First-principles data

AlBNP (P3m1) by PET-OMat-S (machine-learned potential) -> formation energy -0.8 eV per atom
Ni<sub>2</sub>PAsS<sub>2</sub> (P2<sub>1</sub>) by DFT (PBE) -> formation energy -0.3 eV per atom
In2SeS (Pmn21) by optB86b-vdW (remark: doubtful: it includes the strain energy of another functional's geometry) -> formation energy -0.5 eV per atom
CoNi<sub>3</sub>B<sub>2</sub> (Fmm2) by PET-OMat-S (machine-learned potential) -> formation energy -0.3 eV per atom
1T'-molybdenum ditelluride, free-standing 2D crystal, layer number N = 1 by PET-MAD-S 1.6 (machine-learned potential) (remark: doubtful: it includes the strain energy of another functional's geometry) -> formation energy -0.3 eV per atom
Sn<sub>4</sub>S<sub>2</sub>Te<sub>5</sub>Se (Pm) by LAK (remark: doubtful: it includes the strain energy of another functional's geometry) -> formation energy -0.1 eV per atom
CsTiI2Cl (P4/mmm) by DFT (PBEsol) -> formation energy -1.3 eV per atom
SnGeSb<sub>4</sub>S<sub>8</sub> (Cm) by SevenNet-0 (machine-learned potential) (remark: doubtful: it includes the strain energy of another functional's geometry) -> formation energy -0.2 eV per atom
YCl (R-3m), sheet, 1 layer by r2SCAN+D3(BJ) -> formation energy -1.7 eV per atom
4H-barium manganite (P6<sub>3</sub>/mmc) by DFT (PBE) (remark: not the ground state) -> formation energy -2.3 eV per atom
Li3AlGa2O6 (C2/m) by PBE+D3(BJ) (remark: doubtful: it includes the strain energy of another functional's geometry) -> formation energy -2.1 eV per atom
InAg2Sb (Pmm2) by PBE+SOC (remark: doubtful: it includes the strain energy of another functional's geometry) -> formation energy 0.1 eV per atom